Relaxed structures from a DFT study of interstitial Ar in Al2SbAs (P-4m2)

They can include metastable forms and reference structures, such as a clean host or a free molecule. Learned potentials proposed many of the starting structures, and made any amorphous part.

A periodic cell (Al48ArAs24Sb24, charge +2), relaxed in r2SCAN+rVV10:
97
Lattice="0 8.3578 11.8363 8.3578 -12.5367 0 8.3578 12.5367 0" pbc="T T T"
Sb 8.366 -7.959 0.066
Al 4.204 2.116 1.547
Al 8.365 2.177 1.543
Al 4.206 -2.081 1.579
Al 12.52 -2.085 1.578
Al 8.363 -1.957 1.595
Al 12.538 2.115 1.551
Al 4.181 6.305 1.585
Al 12.545 6.303 1.582
Al 8.362 -5.956 1.695
Al 8.361 6.368 1.661
Al 8.357 10.406 1.957
Al 8.372 -9.707 2.083
As 6.276 -2.067 2.948
As 10.447 -2.068 2.948
As 6.288 2.087 2.909
As 10.443 2.082 2.905
As 6.249 -6.211 2.98
As 10.474 -6.213 2.98
As 2.148 2.09 2.98
As 14.586 2.108 2.996
As 6.261 6.317 2.963
As 10.461 6.312 2.958
As 6.19 10.437 3.047
As 10.529 10.432 3.041
Al 6.258 -4.134 4.337
Al 10.461 -4.136 4.336
Al 6.289 0.013 4.304
Al 10.436 0.01 4.304
Al 2.149 4.221 4.326
Al 6.309 4.169 4.259
Al 10.409 4.164 4.254
Al 14.572 4.232 4.339
Al 2.103 0.002 4.381
Al 14.62 0.01 4.386
Al 10.468 8.347 4.389
Al 6.248 8.353 4.395
Sb 8.365 -8.395 5.84
Sb 8.361 -4.163 5.901
Sb 4.226 -0.022 5.921
Sb 8.362 -0.017 5.918
Sb 12.498 -0.029 5.928
Sb 4.252 4.141 5.858
Sb 12.462 4.136 5.859
Sb 8.359 4.178 5.894
Sb 8.36 8.354 5.937
Sb 12.555 8.377 5.945
Sb 8.364 12.507 5.933
Sb 4.16 8.382 5.95
Al 8.369 -6.305 7.402
Al 4.286 6.225 7.407
Al 12.428 6.222 7.405
Al 8.357 -2.106 7.525
Al 4.223 2.075 7.482
Al 8.366 2.085 7.491
Al 12.498 2.072 7.486
Al 8.363 6.255 7.51
Al 8.361 10.429 7.54
Al 8.363 14.62 7.479
Al 4.143 10.442 7.574
Al 12.564 10.445 7.558
As 14.544 6.103 8.638
As 2.179 6.124 8.659
As 6.251 14.575 8.803
As 10.474 14.58 8.804
As 6.306 -2.167 8.941
As 6.29 2.078 8.869
As 10.434 2.075 8.88
As 6.283 6.256 8.866
As 10.439 6.261 8.872
As 6.26 10.445 8.887
As 10.458 10.45 8.889
As 10.392 -2.164 8.966
Al 2.184 4.122 10.113
Al 14.545 4.116 10.113
Al 2.176 8.098 10.105
Al 14.531 8.075 10.071
Al 6.277 4.175 10.23
Al 10.444 4.177 10.234
Al 6.26 8.349 10.223
Al 10.469 8.355 10.23
Al 6.265 12.538 10.222
Al 10.46 12.544 10.225
Al 6.29 0.006 10.267
Al 10.438 0.003 10.28
Sb 8.354 19.644 11.41
Sb 8.366 16.758 11.622
Ar 8.199 -2.652 11.702
Sb 4.18 4.196 11.814
Sb 12.547 4.192 11.811
Sb 8.359 4.359 11.816
Sb 4.148 8.356 11.82
Sb 12.59 8.353 11.82
Sb 8.363 8.452 11.795
Sb 4.19 12.57 11.829
Sb 12.544 12.566 11.827
Sb 8.362 12.687 11.815

A periodic cell (Al48ArAs24Sb24, charge +1, atomic moments summing to 0.5 μB), relaxed in r2SCAN+rVV10:
97
Lattice="0 8.3578 11.8363 8.3578 -12.5367 0 8.3578 12.5367 0" pbc="T T T"
Sb 4.184 -4.212 0.003
Sb 4.17 -0.022 0.017
Sb 8.337 4.173 0.018
Sb 12.545 4.168 0.019
Sb 8.336 8.333 -0.001
Sb 8.348 12.518 0.007
Sb 8.393 -8.358 0.096
Sb 4.101 4.156 0.122
Al 8.256 -6.074 1.42
Al 4.283 6.411 1.474
Al 8.336 -10.507 1.647
Al 4.184 -2.127 1.596
Al 8.338 -2.025 1.579
Al 12.541 -2.034 1.583
Al 8.352 2.089 1.598
Al 12.533 2.086 1.6
Al 12.557 6.247 1.618
Al 8.351 6.255 1.613
Al 8.338 10.416 1.593
Al 4.176 2.02 1.672
As 10.466 -5.249 2.267
As 10.438 -1.854 2.913
As 10.441 2.143 2.948
As 10.438 10.238 2.927
As 6.308 -6.274 2.972
As 6.266 -2.1 2.964
As 2.073 1.644 2.997
As 6.275 2.053 2.981
As 14.61 2.055 2.983
As 10.451 6.219 2.958
As 6.256 6.267 2.979
As 6.258 10.44 2.964
Ar 1.798 4.772 3.389
Al 6.269 -4.183 4.329
Al 10.448 -3.882 4.278
Al 6.266 -0.029 4.347
Al 10.437 0.13 4.345
Al 6.244 4.143 4.311
Al 14.64 4.141 4.323
Al 10.44 4.176 4.337
Al 6.262 8.36 4.333
Al 14.611 -0.028 4.35
Al 10.441 8.242 4.354
Al 10.435 12.18 4.378
Al 2.051 2.923 5.077
Sb 8.388 -4.199 5.881
Sb 8.354 -0.021 5.936
Sb 12.521 -0.011 5.937
Sb 8.335 4.16 5.918
Sb 12.543 4.166 5.923
Sb 4.146 8.357 5.886
Sb 8.342 8.351 5.933
Sb 12.544 8.358 5.924
Sb 4.175 -0.05 5.951
Sb 4.212 4.072 6.005
Sb 8.343 12.479 5.956
Sb 8.246 16.544 6.105
Al 8.424 -6.284 7.493
Al 8.37 -2.122 7.518
Al 8.349 2.068 7.525
Al 12.523 2.072 7.533
Al 4.088 6.267 7.48
Al 8.33 6.256 7.501
Al 12.547 6.266 7.5
Al 4.16 10.427 7.524
Al 4.234 2.005 7.623
Al 8.332 10.41 7.571
Al 12.545 10.415 7.566
Al 8.261 14.482 7.689
As 6.197 6.285 8.797
As 10.44 6.278 8.837
As 14.669 6.279 8.81
As 6.296 -2.104 8.896
As 10.442 -2.098 8.902
As 6.31 2.025 8.949
As 10.433 2.077 8.892
As 2.082 6.25 8.919
As 6.226 10.431 8.909
As 10.44 10.433 8.898
As 10.441 14.584 8.916
As 6.177 14.542 8.99
Al 6.183 4.208 10.143
Al 10.441 4.201 10.197
Al 14.673 4.201 10.165
Al 6.233 8.33 10.228
Al 10.441 8.34 10.239
Al 14.638 8.335 10.225
Al 6.308 -0.054 10.316
Al 10.434 -0.007 10.268
Al 2.081 4.144 10.271
Al 2.084 8.355 10.263
Al 10.443 12.503 10.281
Al 6.191 12.467 10.351
Sb 8.277 4.344 11.678
Sb 12.585 4.305 11.719
Sb 8.335 8.39 11.804
Sb 12.546 8.383 11.809

A periodic cell (Al48ArAs24Sb24, charge +2), relaxed in r2SCAN+rVV10:
97
Lattice="0 8.3578 11.8363 8.3578 -12.5367 0 8.3578 12.5367 0" pbc="T T T"
Sb 4.182 -4.191 0.03
Sb 8.377 -4.156 0.05
Sb 4.183 -0.021 0.031
Sb 8.409 -0.027 0.025
Sb 12.543 -0.01 0.013
Sb 16.677 -0.017 0.01
Sb 8.348 8.378 0.032
Al 8.269 -6.318 1.506
Al 4.178 6.222 1.495
Al 8.476 6.22 1.489
Al 8.322 -10.461 1.572
Al 4.194 -2.109 1.622
Al 12.557 -2.108 1.609
Al 4.181 2.084 1.579
Al 8.411 2.071 1.58
Al 12.538 2.083 1.585
Al 12.545 6.244 1.597
Al 8.348 10.448 1.642
Al 8.413 -2.095 1.669
As 6.359 6.106 2.731
As 10.37 -6.423 2.761
As 2.064 2.034 2.898
As 6.296 2.039 2.892
As 6.263 -6.279 2.958
As 6.289 -2.091 2.974
As 10.47 2.064 2.976
As 14.612 2.076 2.964
As 10.466 6.258 2.957
As 6.247 10.367 3.025
As 10.453 10.441 2.974
As 10.522 -2.177 3.056
Al 10.372 -4.443 4.206
Al 2.006 4.111 4.208
Al 6.351 4.115 4.205
Al 6.383 8.074 4.162
Al 6.294 -4.186 4.311
Al 2.086 -0.006 4.31
Al 6.274 0.002 4.307
Al 10.449 4.172 4.316
Al 14.625 4.176 4.318
Al 10.435 8.349 4.314
Al 10.465 -0.014 4.371
Al 14.617 0.005 4.352
Sb 4.198 7.112 5.494
Sb 4.178 4.224 5.724
Ar 4.386 9.89 5.774
Sb 8.363 -8.345 5.904
Sb 8.396 -4.185 5.916
Sb 8.35 0.033 5.915
Sb 4.18 0.138 5.903
Sb 8.351 4.188 5.901
Sb 12.537 4.356 5.903
Sb 8.321 8.348 5.912
Sb 12.544 8.46 5.88
Sb 8.361 12.569 5.913
Sb 12.537 0.396 5.986
Al 8.343 -6.266 7.505
Al 8.346 -2.063 7.469
Al 8.364 2.12 7.506
Al 8.387 6.267 7.502
Al 12.545 6.399 7.52
Al 8.369 10.472 7.466
Al 12.541 10.536 7.472
Al 8.362 14.657 7.504
Al 4.186 2.178 7.576
Al 12.537 2.394 7.62
Al 4.19 6.239 7.88
Al 4.174 11.191 8.008
As 6.261 -2.094 8.834
As 10.456 10.436 8.829
As 10.401 -2.094 8.902
As 6.281 2.132 8.88
As 10.424 2.135 8.908
As 10.455 6.285 8.877
As 14.628 6.286 8.876
As 6.317 10.456 8.916
As 6.296 14.674 8.899
As 10.446 14.663 8.876
As 2.019 6.249 8.969
As 6.356 6.255 8.972
Al 6.228 -0.013 10.179
Al 10.47 8.366 10.23
Al 14.613 8.366 10.225
Al 10.493 12.518 10.172
Al 10.393 0.033 10.255
Al 6.294 4.164 10.314
Al 10.435 4.216 10.262
Al 14.639 4.212 10.255
Al 2.09 8.358 10.306
Al 6.283 8.361 10.314
Al 6.324 12.579 10.259
Al 10.435 16.695 10.306
Sb 8.281 -0.04 11.784
Sb 12.537 4.188 11.831
Sb 4.176 12.493 11.771
Sb 8.445 12.488 11.783
Sb 12.538 12.526 11.82

A periodic cell (Al48ArAs24Sb24, charge +2), relaxed in r2SCAN+rVV10 with forces of up to 0.13 eV/Å left:
97
Lattice="0 8.3578 11.8363 8.3578 -12.5367 0 8.3578 12.5367 0" pbc="T T T"
Sb 8.359 -8.357 0.036
Sb 4.198 -0.045 0.004
Sb 12.499 -0.049 0.008
Sb 8.35 8.383 0.007
Sb 8.356 12.523 0
Sb 4.172 -4.132 0.069
Sb 8.354 -4.144 0.06
Sb 12.53 -4.138 0.074
Al 4.078 2.119 1.47
Al 8.355 2.137 1.489
Al 12.642 2.118 1.467
Al 8.36 -10.466 1.603
Al 8.358 -6.256 1.613
Al 8.357 -2.041 1.632
Al 4.145 6.272 1.577
Al 8.359 6.281 1.561
Al 12.578 6.271 1.574
Al 8.356 10.453 1.615
Al 4.201 -2.062 1.685
Al 12.508 -2.069 1.689
As 6.175 2.23 2.743
As 10.537 2.229 2.732
As 6.247 6.318 2.896
As 10.468 6.314 2.888
As 6.276 -6.258 2.971
As 10.437 -6.261 2.972
As 2.085 2.08 2.952
As 14.629 2.085 2.951
As 6.27 10.467 2.992
As 10.439 10.46 2.99
As 6.311 -1.993 3.059
As 10.396 -1.999 3.065
Al 6.17 0.278 4.208
Al 10.542 0.277 4.202
Al 6.176 4.238 4.194
Al 10.534 4.233 4.188
Al 2.102 0.003 4.338
Al 14.614 0.011 4.34
Al 2.085 4.166 4.311
Al 14.623 4.171 4.312
Al 6.257 8.358 4.306
Al 10.451 8.351 4.303
Al 6.271 -4.179 4.357
Al 10.432 -4.187 4.362
Sb 8.355 1.255 5.512
Sb 8.359 4.15 5.699
Ar 8.364 -1.537 5.768
Sb 4.212 0.003 5.938
Sb 12.493 0.007 5.937
Sb 4.181 4.166 5.897
Sb 12.524 4.171 5.893
Sb 8.352 8.221 5.893
Sb 4.179 8.325 5.915
Sb 12.524 8.321 5.913
Sb 8.36 12.427 5.923
Sb 8.354 16.527 5.893
Sb 8.351 -4.593 5.972
Al 4.165 2.097 7.509
Al 12.552 2.105 7.507
Al 4.174 6.233 7.503
Al 12.539 6.234 7.505
Al 8.359 10.329 7.502
Al 4.181 10.409 7.479
Al 12.536 10.405 7.482
Al 8.358 14.511 7.545
Al 8.349 -6.591 7.61
Al 8.355 6.184 7.571
Al 8.357 2.193 7.871
Al 8.352 -2.87 7.99
As 6.231 -2.132 8.922
As 10.474 -2.124 8.911
As 2.105 6.207 8.892
As 6.258 6.231 8.878
As 10.451 6.237 8.875
As 14.6 6.205 8.902
As 6.258 10.422 8.853
As 10.455 10.42 8.851
As 6.255 14.627 8.887
As 10.457 14.627 8.885
As 6.2 2.135 8.974
As 10.512 2.152 8.969
Al 10.402 0.007 10.245
Al 6.267 8.344 10.218
Al 10.435 8.347 10.22
Al 6.252 12.522 10.2
Al 10.454 12.524 10.196
Al 6.312 -0.002 10.251
Al 14.598 4.15 10.29
Al 2.103 4.154 10.283
Al 6.25 4.222 10.332
Al 10.458 4.231 10.331
Al 2.113 8.282 10.274
Al 14.591 8.275 10.286
Sb 8.352 8.355 11.816
Sb 4.149 12.577 11.772
Sb 8.353 12.579 11.766
Sb 12.558 12.577 11.766

A periodic cell (Al48ArAs24Sb24, charge +2), relaxed in r2SCAN+rVV10:
97
Lattice="0 8.3578 11.8363 8.3578 -12.5367 0 8.3578 12.5367 0" pbc="T T T"
Sb 8.409 -8.353 0.016
Sb 4.16 0.004 0
Sb 4.15 4.098 0.009
Sb 8.294 8.374 0.033
Sb 12.291 -4.053 0.106
Al 8.35 -6.056 1.266
Al 4.523 6.16 1.536
Al 8.314 -10.446 1.621
Al 4.17 -2.084 1.586
Al 8.313 -1.966 1.553
Al 12.531 -1.909 1.637
Al 8.358 2.122 1.58
Al 12.525 2.124 1.591
Al 8.476 6.266 1.592
Al 12.636 6.276 1.577
Al 8.343 10.487 1.596
Al 4.18 2.046 1.656
As 10.788 -5.323 2.046
As 6.416 -6.241 2.902
As 6.258 -2.067 2.944
As 10.404 -1.772 2.898
As 10.437 2.188 2.939
As 10.548 6.275 2.943
As 10.436 10.367 2.937
As 2.052 1.885 2.972
As 6.278 2.074 2.958
As 14.601 2.093 2.968
As 6.435 6.271 3.011
As 6.264 10.486 2.963
Ar 9.774 -7.092 3.918
Al 10.545 -3.848 4.131
Al 6.316 -4.164 4.281
Al 6.254 -0.003 4.331
Al 14.609 0.021 4.348
Al 6.278 4.135 4.314
Al 10.445 4.227 4.321
Al 14.637 4.185 4.292
Al 10.491 8.323 4.321
Al 6.3 8.401 4.317
Al 10.411 0.187 4.357
Al 10.415 12.364 4.352
Al 1.995 3.16 5.023
Sb 8.454 -4.231 5.806
Sb 4.164 8.373 5.829
Sb 4.16 -0.012 5.921
Sb 8.33 0.001 5.931
Sb 12.511 0.019 5.917
Sb 8.351 4.174 5.92
Sb 12.543 4.193 5.899
Sb 8.388 8.361 5.89
Sb 12.599 8.37 5.89
Sb 4.207 4.138 5.963
Sb 8.328 12.51 5.96
Sb 8.137 16.498 6.187
Al 8.348 -6.295 7.515
Al 8.402 -2.138 7.453
Al 8.32 2.086 7.516
Al 12.504 2.097 7.505
Al 4.067 6.308 7.458
Al 8.303 6.285 7.475
Al 12.529 6.287 7.479
Al 4.175 10.442 7.475
Al 8.374 10.41 7.524
Al 12.567 10.436 7.513
Al 4.199 2.042 7.572
Al 8.234 14.45 7.748
As 6.32 -2.112 8.837
As 6.171 6.318 8.775
As 10.422 6.326 8.798
As 6.258 10.414 8.836
As 10.462 -2.092 8.852
As 6.267 2.068 8.916
As 10.418 2.11 8.865
As 14.574 6.239 8.906
As 2.046 6.275 8.89
As 10.472 10.454 8.862
As 10.43 14.609 8.911
As 6.118 14.529 9.019
Al 6.105 4.241 10.119
Al 10.335 4.252 10.119
Al 6.311 -0.04 10.244
Al 10.441 0.007 10.2
Al 2.079 8.378 10.239
Al 6.222 8.356 10.207
Al 10.433 8.376 10.215
Al 14.633 8.366 10.226
Al 10.378 16.713 10.243
Al 14.59 4.116 10.273
Al 6.245 12.414 10.292
Al 10.475 12.515 10.254
Sb 8.206 4.415 11.636
Sb 8.352 -4.15 11.829
Sb 4.116 4.188 11.829
Sb 8.326 8.434 11.772
Sb 12.536 8.429 11.785
Sb 12.577 12.546 11.824
Sb 8.37 12.554 11.823

A periodic cell (Al48ArAs24Sb24, charge +1, atomic moments summing to 0.5 μB), relaxed in r2SCAN+rVV10 with forces of up to 0.19 eV/Å left:
97
Lattice="0 8.3578 11.8363 8.3578 -12.5367 0 8.3578 12.5367 0" pbc="T T T"
Sb 8.349 -12.503 0.019
Sb 4.167 0.029 0.016
Sb 8.345 0.015 0.007
Sb 12.524 0.042 0.035
Sb 12.528 4.197 0.008
Sb 8.371 8.394 0.013
Sb 12.391 -4.03 0.186
Al 8.356 -10.416 1.616
Al 8.351 -6.268 1.593
Al 4.185 -2.085 1.569
Al 8.319 -2.1 1.557
Al 4.178 2.144 1.585
Al 8.348 2.123 1.585
Al 12.529 2.131 1.627
Al 4.206 6.285 1.608
Al 8.304 6.268 1.59
Al 12.522 6.28 1.596
Al 8.407 10.47 1.629
Al 12.432 -1.97 1.749
As 6.255 -2.087 2.949
As 10.42 6.275 2.933
As 6.27 10.449 2.943
As 6.258 -6.262 2.959
As 10.438 -6.268 2.95
As 10.322 -2.07 2.998
As 2.088 2.132 2.958
As 6.262 2.105 2.951
As 10.427 2.134 2.962
As 14.623 2.11 2.979
As 6.26 6.271 2.983
As 10.486 10.446 2.951
Al 2.138 0.009 4.248
Al 6.256 -4.172 4.312
Al 10.415 -4.184 4.318
Al 6.252 0.01 4.306
Al 10.317 0.023 4.271
Al 14.629 -0.005 4.296
Al 6.262 4.171 4.332
Al 10.446 4.21 4.337
Al 14.614 4.196 4.339
Al 6.258 8.369 4.325
Al 10.433 8.352 4.301
Al 2.055 4.203 4.353
Sb 12.443 -0.174 5.745
Sb 8.41 12.442 5.817
Sb 8.334 -4.169 5.921
Sb 4.164 0.017 5.903
Sb 8.314 0.037 5.937
Sb 4.163 4.174 5.913
Sb 8.355 4.184 5.921
Sb 4.153 8.322 5.895
Sb 8.355 8.335 5.902
Sb 12.52 8.37 5.901
Sb 12.541 4.173 5.961
Sb 16.672 4.197 5.987
Al 12.447 1.888 7.304
Al 8.474 14.521 7.406
Al 8.357 -2.064 7.501
Al 4.187 2.093 7.503
Al 8.371 2.115 7.529
Al 4.182 6.253 7.502
Al 8.349 6.262 7.511
Al 12.513 6.319 7.533
Al 4.156 10.39 7.494
Al 8.359 10.406 7.498
Al 12.511 10.469 7.493
Al 8.364 -6.216 7.564
As 6.315 13.639 8.194
As 6.25 -1.898 8.837
As 6.254 10.24 8.838
As 10.437 -2.081 8.874
As 6.268 2.134 8.86
As 10.493 2.086 8.862
As 6.259 6.215 8.867
As 2.101 6.3 8.884
As 10.434 6.293 8.888
As 14.614 6.683 8.901
As 10.438 10.451 8.877
As 10.461 14.619 8.879
Ar 14.099 3.593 9.268
Al 10.441 0.006 10.233
Al 2.079 4.202 10.2
Al 6.246 4.167 10.234
Al 10.45 4.199 10.219
Al 6.267 12.277 10.203
Al 10.449 12.533 10.241
Al 6.259 0.109 10.251
Al 6.254 8.242 10.255
Al 2.087 8.382 10.251
Al 10.438 8.377 10.257
Al 14.616 8.688 10.279
Al 14.567 5.389 10.978
Sb 8.353 0.011 11.832
Sb 4.152 4.179 11.824
Sb 8.347 4.161 11.811
Sb 4.192 12.583 11.798
Sb 8.336 12.555 11.802

A periodic cell (Al24ArAs12Sb12, charge +1, atomic moments summing to 0.5 μB), relaxed in r2SCAN+rVV10 with forces of up to 0.16 eV/Å left:
49
Lattice="-4.1789 -8.3578 -5.9181 4.1789 -8.3578 5.9181 -8.3578 4.1789 5.9181" pbc="T T T"
As -6.262 -7.319 -3.677
As -2.191 -6.27 -2.864
Al -2.089 -12.562 -1.592
Al -6.264 -8.533 -1.572
Al -2.098 -8.401 -1.581
Al -2.166 -4.161 -1.552
Sb -8.358 -8.35 0.01
Sb -4.19 -8.375 0.001
Sb -0.005 -8.41 0.005
Sb -0.026 -4.244 -0.014
Sb -0.043 -12.605 0.067
Sb -8.39 -4.078 0.114
Sb -4.22 -4.15 0.096
Al 0.102 -14.834 1.447
Al -4.263 -10.461 1.591
Al -0.014 -10.471 1.62
Al -8.309 -6.261 1.61
Al -4.263 -6.294 1.607
Al -0.002 -6.314 1.586
Al 0.037 -2.172 1.587
Al -4.112 -2.151 1.74
Al -8.459 -2.067 1.754
As -2.163 -10.117 2.876
As -2.121 -6.133 2.889
As -6.307 -10.466 2.973
As -10.421 -6.296 2.956
As -6.278 -6.314 3.028
As 2.059 -6.299 2.988
As -2.008 -2.218 3.023
As -6.27 -2.116 3.002
Ar -2.162 -13.166 3.383
Al -6.155 -12.594 4.231
Al -2.188 -8.129 4.222
Al 2.099 -8.423 4.294
Al -6.275 -0.029 4.343
Al -6.301 -8.408 4.381
Al -6.265 -4.206 4.351
Al -2.077 -4.224 4.403
Al -2.087 -11.068 5.15
Sb -0.101 -8.612 5.769
Sb -8.252 3.994 5.775
Sb -4.174 -8.4 5.948
Sb 0.035 -4.254 5.976
Sb -4.188 -4.198 5.957
Al -0.094 -6.509 7.333
Al -4.167 -6.295 7.534
Al -4.216 -2.094 7.53
As -2.035 -6.348 8.842
As -6.272 -6.318 8.862

A periodic cell (Al24ArAs12Sb12), relaxed in r2SCAN+rVV10 with forces of up to 0.13 eV/Å left:
49
Lattice="-4.1789 -8.3578 -5.9181 4.1789 -8.3578 5.9181 -8.3578 4.1789 5.9181" pbc="T T T"
Al -4.284 -6.396 -4.147
As -2.11 -10.447 -2.919
As -6.374 -6.306 -2.847
Al -2.006 -4.15 -1.686
Al -2.018 -12.59 -1.614
Al -6.304 -4.124 -1.597
Al -6.328 -8.396 -1.532
Al -2.109 -8.367 -1.538
Sb -4.088 -4.076 -0.164
Sb -8.559 -3.917 -0.15
Sb -4.224 -8.327 0.046
Sb 0.002 -4.203 0.015
Sb -0.058 -0.061 0.034
Sb -0.001 -12.775 0.128
Sb -8.38 -8.237 0.081
Al 0.073 -10.528 1.536
Al -4.18 -6.117 1.482
Al -8.495 -6.018 1.513
Al -4.166 -10.473 1.559
Al -0.019 -6.328 1.565
Al -4.203 -2.078 1.561
Al -0.029 -2.143 1.64
Al -8.263 -2.022 1.699
As -6.323 -5.044 2.018
As -6.341 -10.724 2.791
As -2.056 -10.464 2.872
As -2.117 -6.274 2.912
As 2.067 -6.304 2.939
As -10.431 -2.118 2.979
As -2.124 -2.083 2.963
As -6.206 -1.897 3.039
Ar -6.597 -7.591 3.507
Al -6.453 -12.694 4.173
Al -2.092 -8.381 4.237
Al -6.279 -4.035 4.205
Al 2.068 -8.379 4.307
Al -2.068 -4.191 4.277
Al -6.253 0.114 4.374
Al -6.154 -9.816 5.066
Sb -4.195 -4.147 5.813
Sb -4.129 -8.379 5.913
Sb -0.028 -8.351 5.873
Sb -8.31 -4.242 5.877
Sb 0.04 -4.188 5.871
Al -4.213 -6.223 7.403
Al -4.273 -2.073 7.435
Al 0.003 -6.273 7.476
As -6.218 -6.251 8.817
As -2.127 -6.34 8.772

A periodic cell (Al24ArAs12Sb12, charge +2), relaxed in HSE06 with forces of up to 0.18 eV/Å left:
49
Lattice="-4.1789 -8.3578 -5.9181 4.1789 -8.3578 5.9181 -8.3578 4.1789 5.9181" pbc="T T T"
Al -4.337 -6.433 -4.13
As -2.138 -6.312 -2.927
As -6.415 -6.276 -2.835
Al -2 -12.604 -1.647
Al -2.03 -8.429 -1.624
Al -6.346 -8.367 -1.55
Al -2.15 -4.285 -1.532
Sb -8.586 -3.842 -0.168
Sb -4.1 -12.516 -0.055
Sb -4.162 -8.4 -0.078
Sb -8.419 -8.287 0.026
Sb -0.036 -0.047 0.03
Sb -0.077 -4.218 0.07
Sb -4.458 -4.025 0.123
Sb -0.078 -12.804 0.184
Al -8.446 -6.003 1.285
Al 0.088 -10.531 1.511
Al -3.84 -6.392 1.519
Al 0.118 -6.396 1.512
Al -4.143 -10.458 1.561
Al 0.023 -2.118 1.636
Al -8.357 -1.911 1.661
Al -4.165 -1.912 1.662
As -5.949 -5.364 1.997
As -6.304 -10.643 2.811
As -2.034 -10.414 2.843
As -10.347 -6.293 2.907
As 2.031 -10.53 3.033
As -1.905 -6.287 2.964
As -2.069 -2.068 2.987
As -6.264 -1.867 2.971
Ar -7.008 -7.407 3.558
Al -6.136 -3.982 4.126
Al -6.467 -12.661 4.15
Al -2.243 -12.428 4.233
Al -2.073 -8.395 4.277
Al 2.077 -8.403 4.333
Al -2.034 -4.171 4.311
Al -6.365 0.115 4.367
Al -6.228 -9.691 5.058
Sb -8.22 -4.295 5.768
Sb -4.181 -8.291 5.855
Sb -0.014 -8.295 5.888
Sb -4.163 -4.162 5.851
Al -4.306 -6.239 7.483
Al -0.032 -6.223 7.482
Al -4.232 -2.077 7.456
As -2.172 -6.332 8.768
As -6.233 -2.167 8.867

A periodic cell (Al24ArAs12Sb12, charge +1, net moment 1 μB), relaxed in HSE06:
49
Lattice="-4.1789 -8.3578 -5.9181 4.1789 -8.3578 5.9181 -8.3578 4.1789 5.9181" pbc="T T T"
Al -4.285 -6.403 -4.164
As -2.076 -10.43 -2.939
As -6.377 -6.299 -2.873
As -2.093 -6.288 -2.939
Al -2.051 -4.153 -1.661
Al -2.019 -12.579 -1.621
Al -6.327 -8.381 -1.554
Al -2.113 -8.359 -1.552
Al -6.326 -4.129 -1.631
Sb -8.533 -3.912 -0.158
Sb -4.134 -12.517 -0.056
Sb -4.159 -4.051 -0.137
Sb -4.231 -8.331 0.032
Sb -0.026 -4.201 0.011
Sb -0.031 -0.049 0.02
Sb -0.031 -12.763 0.142
Sb -8.377 -8.258 0.063
Al -4.092 -6.125 1.44
Al -8.511 -6.002 1.421
Al 0.08 -10.521 1.535
Al -4.156 -10.464 1.563
Al -0.014 -6.311 1.568
Al -0.005 -2.128 1.617
Al -4.167 -2.035 1.552
Al -8.306 -2.003 1.685
As -6.265 -5.239 2.233
As -6.314 -10.768 2.825
As -2.049 -10.457 2.865
As -2.103 -6.261 2.929
As 2.072 -6.295 2.941
As -2.105 -2.075 2.954
As -6.21 -1.942 2.987
Ar -6.701 -7.699 3.414
Al -6.423 -12.746 4.193
Al -2.094 -8.385 4.24
Al 2.082 -8.365 4.313
Al -2.063 -4.169 4.282
Al -6.257 -3.975 4.314
Al -6.279 0.065 4.368
Al -6.187 -9.716 5.039
Sb -4.133 -8.362 5.908
Sb -0.026 -8.326 5.859
Sb -8.34 -4.231 5.893
Sb -4.157 -4.137 5.859
Al -4.228 -6.23 7.428
Al -0.003 -6.253 7.454
Al -4.248 -2.068 7.47
As -2.122 -6.383 8.766
As -6.236 -6.252 8.841

A periodic cell (Al24ArAs12Sb12), relaxed in HSE06:
49
Lattice="-4.1789 -8.3578 -5.9181 4.1789 -8.3578 5.9181 -8.3578 4.1789 5.9181" pbc="T T T"
As -2.097 -10.423 -2.97
As -6.333 -6.283 -2.926
As -2.099 -6.272 -2.905
Al -2.137 -12.518 -1.63
Al -6.273 -8.372 -1.571
Al -2.086 -8.351 -1.57
Al -6.225 -4.181 -1.6
Al -2.068 -4.184 -1.579
Sb -0.101 -12.463 -0.012
Sb -8.354 -8.358 0.02
Sb -4.176 -8.356 0.002
Sb -8.262 -4.246 0.009
Sb -4.148 -4.162 -0.002
Sb -0.074 -0.095 -0.02
Al -0.123 -14.642 1.606
Al -4.191 -10.451 1.566
Al -0.042 -10.426 1.6
Al -8.347 -6.287 1.605
Al -4.157 -6.256 1.566
Al 0.018 -6.269 1.578
Al -8.247 -2.078 1.636
Al -4.152 -2.086 1.589
Al -0.016 -2.123 1.599
As 2.069 -10.476 2.938
As -6.267 -10.441 2.908
As -2.072 -6.255 2.939
As -6.246 -6.202 2.928
As -2.116 -10.437 2.972
As -6.195 -2.086 3.007
As -2.086 -2.099 2.981
Al -6.246 -12.644 4.291
Al 2.061 -8.39 4.287
Al -2.066 -8.331 4.308
Al -6.274 -8.241 4.294
Al -6.261 -4.17 4.349
Al -2.105 -4.189 4.333
Al -6.248 0 4.345
Ar -6.266 -10.447 5.924
Sb 0.008 -8.37 5.908
Sb -4.108 -8.268 5.917
Sb -8.351 -4.178 5.924
Sb -4.182 -4.172 5.931
Sb -0.013 -4.185 5.909
Sb -8.335 -0.01 5.918
Al -0.011 -6.28 7.476
Al -4.186 -6.238 7.52
Al -4.181 -2.089 7.499
As -2.084 -6.328 8.842
As -6.263 -2.096 8.876
